Sc6SbP2Se3 (C2/m) was studied in r2SCAN, where its bulk modulus equals 85 GPa.

Cs5S2F (C2/c) was studied in r2SCAN+rVV10, where its bulk modulus equals 17 GPa.

Within r2SCAN, CaRuAl11 (C2/m) is found to have a bulk modulus of 95 GPa.

Within r2SCAN, Y3Ru4Ge13 (Pm-3n) is found to have a bulk modulus of 120 GPa.

Within r2SCAN+rVV10, RuBi4Br2 (C2/m) is found to have a bulk modulus of 19 GPa.

NbVMo2 (P4/mmm) was studied in r2SCAN, where its bulk modulus equals 230 GPa.

Within r2SCAN, BaSrPdO3 (Imm2) is found to have a bulk modulus of 102 GPa.

HfCo4Rh (F-43m) was studied in r2SCAN, where its bulk modulus equals 208 GPa.

Sn4O(PO4)2 (P21/c) was studied in r2SCAN, where its bulk modulus equals 19 GPa.

Within r2SCAN, Ti6CO3N2 (C2/m) is found to have a bulk modulus of 248 GPa.

LaAgBiO (P4/nmm) was studied in r2SCAN, where its bulk modulus equals 62 GPa.

Within r2SCAN, Y3Zn3Si2 (Cmcm) is found to have a bulk modulus of 81 GPa.